Within PET-OMat-S+D3(BJ) (machine-learned potential), a neutral Be interstitial in tetragonal LiBeP (P4/nmm, no. 129) (48-atom cell, from the pure elements) is found to have a formation energy E_f of 2.33 eV.
Zn2Al3CrS8 (R-3m) was studied in DFT-PBE, where its magnetic moment equals 0.21 μ_B/atom.
Within DFT-PBE, the tetragonal molybdenum mononitride(110) surface (I4/mmm, no. 139) (8.0 Å film) (remark: doubtful: it includes the strain energy of another functional's geometry) is found to have a specific surface energy of 1.62 J/m^2.
Within DFT-r2SCAN, the hexagonal copper indium sulfide(112̄0) surface (P6₃/mmc, no. 194) (9.8 Å film) is found to have a specific surface energy of 0.42 J/m^2.
The (11-20) surface of Cd2SSe (R3m) (6.3 Å film) was studied in rev-vdW-DF2, where its IP equals 5.85 eV.
the orthorhombic YAlSi(110) surface (Cmcm, no. 63) (14.9 Å film) was studied in DFT-PBE, where its average nearest-neighbor distance equals 2.725 angstrom, its slab thickness between the outermost nuclei equals 14.19 angstrom and its closest atom–atom distance equals 2.610 angstrom.
triclinic Al₁₃In₂GeP₁₂As₄ (P1, no. 1) was studied in PBE0 (remark: doubtful), where its maximum local spin moment equals 0.000 μ_B.
Within WC, monoclinic Pt₈GeSi₃ (C2/m, no. 12) is found to have an electronic DOS in a window of about ±0.4 eV centered on the Fermi energy of 0.273 states/eV per atom.
Within DFT (LDA), the orthorhombic Mg₅ZnO₆(010) surface (Cmmm, no. 65) (12.7 Å film) is found to have an IP of 4.70 eV.
Within DFT-PBEsol, P substituting for Si (site 6 of 9) in GeSi3 (P3m1) (2.78% P) (remark: doubtful: the moment doesn't fit the electron count, so bands are partly filled on this k-mesh) is found to have a net μ_spin per cell of 0.699 μ_B and a maximum local spin moment of 0.029 μ_B.
the tetragonal tetrapalladium sulfide(001) surface (P4̄2₁c, no. 114) (11.1 Å film) was studied in DFT-PBEsol, where its specific surface energy equals 1.56 J/m^2.
the orthorhombic Ru₂Pt(010) surface (Immm, no. 71) (9.6 Å film) was studied in BLYP, where its electron work function equals 4.51 eV.
Within DFT-PBEsol, the (112̄0) facet of breithauptite (nickel antimonide) (3.9 Å film) is found to have an electron work function of 4.32 eV.
Within PET-OMAD-S (machine-learned potential), monoclinic In₂GaBAl₄N₈ (Cm, no. 8) is found to have an average volume per atom of 11.1 Å^3/atom.
A nanosheet of monoclinic InAlS₃ (Cm, no. 8) (3 layers) was studied in r2SCAN+D4 (remark: doubtful), where its IP equals 6.84 eV.
hexagonal BaCu (P6₃/mmc, no. 194) was studied in MACE-MPA-0 (machine-learned potential), where its average volume per atom equals 37.0 Å^3/atom.